DFT results

crystal & space group & theory & magnetization M [μB/atom] \\
\hline
CuCdAlTe3 & C222_1 & HSEsol & 0.00 \\
Ba4N2Cl5 & Immm & vdW-DF3-opt2 & 0.00 \\